First-principles data

LaAuGe in P63mc, r2SCAN structure
functional: r2SCAN + SOC + Boltzmann transport with a constant mean free path
remark: not checked against measurements
Δρ_⊥/ρ_0 (orbital, averaged over three axes, Bλ = 100 T·nm): 1.2 %
Δρ_⊥/ρ_0 (orbital, averaged over three axes, Bλ = 1000 T·nm): 79 %
orbital contribution to the longitudinal magnetoresistance at Bλ = 100 T nm, averaged over x, y and z: 0.049 %
orbital contribution to the longitudinal magnetoresistance at Bλ = 1000 T nm, averaged over x, y and z: 0.82 %

pentatitanium trisilicide in P63/mcm, r2SCAN structure
functional: HSE06 + Boltzmann transport with a constant mean free path
remark: not checked against measurements
Δρ_⊥/ρ_0 (orbital, averaged over three axes, Bλ = 100 T·nm): 1.1 %
Δρ_⊥/ρ_0 (orbital, averaged over three axes, Bλ = 1000 T·nm): 28 %
orbital contribution to the longitudinal magnetoresistance at Bλ = 100 T nm, averaged over x, y and z: 0.28 %
orbital contribution to the longitudinal magnetoresistance at Bλ = 1000 T nm, averaged over x, y and z: 7.6 %

Rb5Cd2Tl11 in Amm2, r2SCAN structure, axes a < c < b
functional: r2SCAN + SOC + Boltzmann transport with a constant mean free path
remark: not checked against measurements
Δρ_⊥/ρ_0 (orbital, averaged over three axes, Bλ = 100 T·nm): 6.5 %
Δρ_⊥/ρ_0 (orbital, averaged over three axes, Bλ = 1000 T·nm): 120 %
orbital contribution to the longitudinal magnetoresistance at Bλ = 100 T nm, averaged over x, y and z: 2.3 %
orbital contribution to the longitudinal magnetoresistance at Bλ = 1000 T nm, averaged over x, y and z: 23 %

CeCo4B4-type YRh4B4, r2SCAN structure
functional: r2SCAN + SOC + Boltzmann transport with a constant mean free path
remark: not checked against measurements
Δρ_⊥/ρ_0 (orbital, averaged over three axes, Bλ = 100 T·nm): 2.1 %
Δρ_⊥/ρ_0 (orbital, averaged over three axes, Bλ = 1000 T·nm): 46 %
orbital contribution to the longitudinal magnetoresistance at Bλ = 100 T nm, averaged over x, y and z: 0.84 %
orbital contribution to the longitudinal magnetoresistance at Bλ = 1000 T nm, averaged over x, y and z: 15 %

A15 V3Co, r2SCAN structure
functional: HSE06 + Boltzmann transport with a constant mean free path
remark: not checked against measurements
Δρ_⊥/ρ_0 (orbital, averaged over three axes, Bλ = 100 T·nm): 1.3 %
Δρ_⊥/ρ_0 (orbital, averaged over three axes, Bλ = 1000 T·nm): 39 %
orbital contribution to the longitudinal magnetoresistance at Bλ = 100 T nm, averaged over x, y and z: 0.28 %
orbital contribution to the longitudinal magnetoresistance at Bλ = 1000 T nm, averaged over x, y and z: 3.5 %

Zr5Sb4 in P63/mcm, r2SCAN structure
functional: PBEsol + Boltzmann transport with a constant mean free path
remark: not checked against measurements
Δρ_⊥/ρ_0 (orbital, averaged over three axes, Bλ = 100 T·nm): 4.4 %
Δρ_⊥/ρ_0 (orbital, averaged over three axes, Bλ = 1000 T·nm): 69 %
orbital contribution to the longitudinal magnetoresistance at Bλ = 100 T nm, averaged over x, y and z: 2.3 %
orbital contribution to the longitudinal magnetoresistance at Bλ = 1000 T nm, averaged over x, y and z: 27 %

MgHg2 in I4/mmm, r2SCAN structure
functional: LAK + Boltzmann transport with a constant mean free path
remark: not checked against measurements
Δρ_⊥/ρ_0 (orbital, averaged over three axes, Bλ = 100 T·nm): 1.9 %
Δρ_⊥/ρ_0 (orbital, averaged over three axes, Bλ = 1000 T·nm): 45 %
orbital contribution to the longitudinal magnetoresistance at Bλ = 100 T nm, averaged over x, y and z: 1.2 %
orbital contribution to the longitudinal magnetoresistance at Bλ = 1000 T nm, averaged over x, y and z: 20 %

Nb3Si2 in P4/mbm, r2SCAN structure
functional: HSE06 + Boltzmann transport with a constant mean free path
remark: not checked against measurements
Δρ_⊥/ρ_0 (orbital, averaged over three axes, Bλ = 100 T·nm): 1.8 %
Δρ_⊥/ρ_0 (orbital, averaged over three axes, Bλ = 1000 T·nm): 36 %
orbital contribution to the longitudinal magnetoresistance at Bλ = 100 T nm, averaged over x, y and z: 0.73 %
orbital contribution to the longitudinal magnetoresistance at Bλ = 1000 T nm, averaged over x, y and z: 11 %

Nb2GaC MAX phase in P63/mmc, r2SCAN structure
functional: LAK + Boltzmann transport with a constant mean free path
remark: not checked against measurements
Δρ_⊥/ρ_0 (orbital, averaged over three axes, Bλ = 100 T·nm): 0.93 %
Δρ_⊥/ρ_0 (orbital, averaged over three axes, Bλ = 1000 T·nm): 27 %
orbital contribution to the longitudinal magnetoresistance at Bλ = 100 T nm, averaged over x, y and z: 0.51 %
orbital contribution to the longitudinal magnetoresistance at Bλ = 1000 T nm, averaged over x, y and z: 12 %

SrIrIn4 in Pmma, r2SCAN structure, axes b < c < a
functional: r2SCAN + SOC + Boltzmann transport with a constant mean free path
remark: not checked against measurements
Δρ_⊥/ρ_0 (orbital, averaged over three axes, Bλ = 100 T·nm): 2.0 %
Δρ_⊥/ρ_0 (orbital, averaged over three axes, Bλ = 1000 T·nm): 58 %
orbital contribution to the longitudinal magnetoresistance at Bλ = 100 T nm, averaged over x, y and z: 0.43 %
orbital contribution to the longitudinal magnetoresistance at Bλ = 1000 T nm, averaged over x, y and z: 9.2 %

hcp magnesium in P63/mmc, r2SCAN structure
functional: HSE06 + Boltzmann transport with a constant mean free path
remark: not checked against measurements
Δρ_⊥/ρ_0 (orbital, averaged over three axes, Bλ = 100 T·nm): 3.0 %
Δρ_⊥/ρ_0 (orbital, averaged over three axes, Bλ = 1000 T·nm): 68 %
orbital contribution to the longitudinal magnetoresistance at Bλ = 100 T nm, averaged over x, y and z: 1.3 %
orbital contribution to the longitudinal magnetoresistance at Bλ = 1000 T nm, averaged over x, y and z: 27 %

LaNi2Sn2 in I4/mmm, r2SCAN structure
functional: r2SCAN + Boltzmann transport with a constant mean free path
remark: not checked against measurements
Δρ_⊥/ρ_0 (orbital, averaged over three axes, Bλ = 100 T·nm): 0.99 %
Δρ_⊥/ρ_0 (orbital, averaged over three axes, Bλ = 1000 T·nm): 21 %
orbital contribution to the longitudinal magnetoresistance at Bλ = 100 T nm, averaged over x, y and z: 0.37 %
orbital contribution to the longitudinal magnetoresistance at Bλ = 1000 T nm, averaged over x, y and z: 8.3 %